Computed values

formula, symmetry, system, method, remark, result
SiH3(NEt2) adsorbed on amorphous HfO2 with 6.7 OH per nm², -, "coverage 0.84 per nm², intact", r2SCAN+rVV10, "not checked against measurements; one small patch, and a learned potential made the glass", adsorbate binding energy Eb (more negative = stronger binding) -1.13 eV
beta-Ga2O3, C2/m, "Sb on Ga's site, octahedral Ga site, neutral", DFT (r2SCAN), -, d(Sb–O) for the 5th–6th nearest O atoms 2.34 Å; Sb–O stretching force constant for the 5th to 6th nearest O atoms 1.4 eV/Å²
SiCl4 adsorbed on a bare amorphous Al2O3 slab, -, "coverage 0.90 per nm², intact", r2SCAN+rVV10, "one small patch, and a learned potential made the glass; at best metastable, as a reacted form is lower in r2SCAN+rVV10", deformation energy of the surface 0.13 eV; adsorbate distortion energy 0.04 eV; interaction energy of the deformed adsorbate and surface -0.82 eV; nonlocal dispersion component of E_ads -0.37 eV; change in vibrational zero-point energy (ZPE) due to adsorption 0.02 eV; highest harmonic wavenumber of the adsorbate 635 cm-1
C2H5F → CH2FCH2 + H (gas phase), -, parent molecule: fluoroethane, B2GP-PLYP-D3(BJ)//ωB97X-D3(BJ), not checked against measurements, dissociation energy at 0 K 4.27 eV
amorphous SiO2 with 4.1 Si-CH3 per nm², -, "etch step (*O)3Si(CH3) + H2O(g) → (*O)2Si(CH3)(OH) + *OH (H2O breaking the Si-O back bond), at the Si that starts bonded to O at 1.61, O at 1.64, O at 1.66 and C at 1.84 Å, whose 1.66 Å bond breaks, 1.45 nm² cell", r2SCAN+rVV10, one patch of a glass that a learned potential made; one site of one small amorphous model; charges from the smooth valence density, "Bader charge QB (reacting Si, TS) 3.11 e; Bader charge QB (reacting H, TS) 0.67 e"
antipolar o-ZrO2 (Pbca) with 18.8% Bi cation substitution compensated by 4.69% vacancies on the O sublattice, -, "stress-free, one quasi-random Zr26Bi6O61 cell", HSE06 on r2SCAN+rVV10 geometries, not checked against measurements, calculated Eg (counting any defect levels) 3.3 eV
gaseous tris(methylcyclopentadienyl)yttrium (Y(MeCp)3), -, "Y atom (bonded to 15 C), isolated molecule", PBEsol ΔSCF on r2SCAN+rVV10 geometries, "its lab check passed, but lacked some of these elements; its calibration, in a metal, may not carry over; less sure for a transition metal in a compound", "Y 3d5/2 binding energy (referenced to the vacuum level, calibrated to one measured line) 162.23 eV"
ReCoB, #62, "r2SCAN structure, axes b < a < c", LAK + Boltzmann transport with a constant mean free path, not checked against measurements, "orbital magnetoresistance with the field perpendicular to the current (three-axis average, field × mean free path = 100 T nm) 1.4 %; orbital magnetoresistance with the field perpendicular to the current (three-axis average, field × mean free path = 1000 T nm) 42 %; longitudinal orbital magnetoresistance Δρ/ρ at Bℓ = 100 T nm, averaged over three axes 0.57 %; longitudinal orbital magnetoresistance Δρ/ρ at Bℓ = 1000 T nm, averaged over three axes 9.9 %"
"shorted VN/KNbO3/VN ferroelectric capacitor (tetragonal P4mm film, all layers (001)-oriented)", -, "17 cation planes thick, ending in KO, rock-salt VN strained to fit the film, abrupt single-domain model", r2SCAN+rVV10, not checked against measurements, "principal strain ε_min of the electrode constrained to the film lattice (negative if compressive) -3.1 %; higher principal misfit strain in the electrode fitted to the film (+ tensile, − compressive) -3.1 %"
gas-phase reaction Hf(MeCp)2Me(OMe) + NH3 → Hf(MeCp)2Me(NH2) + MeOH, -, -, PBE0-D3(BJ)//ωB97M-V, not checked against measurements; the barrier from the reactants' complex may be much higher, single-step enthalpy barrier at 298 K from separated reactants 72.4 kJ mol⁻¹
gallium vacancy in the vicinity of the interface between a pseudomorphic Al0.5Ga0.5N layer and GaN(0001), -, "6.0 Å into the Al0.5Ga0.5N from interface 2, the N face, (000-1), of GaN against Al0.5Ga0.5N, at a site bonded to 4 N, Fermi level at the VBM of GaN, against α-Ga", HISS, one site in one model; a broken-symmetry spin state; a hybrid's energy for a metal is a doubtful reference; not checked against measurements, defect formation energy E_f for q = +1 6.90 eV
"H-terminated Si(110) surface, one H atop each top Si atom, after F substitution of 9.6 H nm⁻²", -, "removal of one surface atom as SiF2(g), 1.25 nm² cell", rev-vdW-DF2//r2SCAN+rVV10, not checked against measurements; an upper bound, "minimum removal energy over the sites sampled, any ligands coming from the surface 2.93 eV"